compound	symmetry	system	functional	remark	result
CdZnSeTe	R3m, No. 160	neutral Cd interstitial, 28-atom cell	GW (G₀W₀@r²SCAN)	-	calculated widest gap near the Fermi level 1.510 eV; calculated gap between filled and empty levels 1.510 eV
K₂HgCl₄ (001)	C2/m, No. 12	13.8 Å film	HSEsol	-	calculated smallest direct gap 4.150 eV
La₂RhPtZn₄	Amm2, No. 38	neutral La monovacancy (13-fold site), 32-atom cell	r²SCAN+SOC	-	density of states within about 0.4 eV of the Fermi level 0.463 states/eV per atom
Co₄PdNi	P6̄m2, No. 187	-	r2SCAN meta-GGA	-	volume 11.5 Å³/atom
LaPtGa₂Al₄	P4/mmm, No. 123	-	HSE06 hybrid DFT	-	calculated band gap 0.00 eV
Ta₃W₂Mo	Cmmm, No. 65	neutral Ta antisite on the W site (site 2 of 3), 36-atom cell, from the pure elements	r2SCAN meta-GGA	-	formation energy 0.32 eV
defect stannite ZnGa₂Se₄	I4̄2m, No. 121	Si atom occupying a Ga lattice site, 1 in 10	optB88-vdW	doubtful: it includes the strain energy of another functional's geometry	substitution energy 1.75 eV
YRhAu₂ (100)	I4̄m2, No. 119	12.5 Å film	DFT-LDA	doubtful: it includes the strain energy of another functional's geometry	surface energy 1.67 J/m2
InGaB₂As₂P₂	P1, No. 1	-	HSE06 hybrid DFT	-	calculated band gap 0.78 eV
ZrReS4	C2/m	sheet, 1 layer	rVV10	-	work function 5.80 eV
ScHfZn₂	Fm3̄m, No. 225	-	HISS	-	calculated band gap 0.00 eV
Cd3ZnSe3Te	Pm	Hg substituting for Zn, 1 in 4	HSE06 hybrid DFT	-	calculated widest gap near the Fermi level 1.377 eV; calculated gap between filled and empty levels 1.377 eV